DFT results

## PdTe4 [Pmna], (010) surface
r2SCAN+rVV10 results
specific surface energy: 0.2 J/m2

## HfTi5C3(010) surface [C2/m, #12]
r2SCAN results
specific surface energy: 2.5 J/m2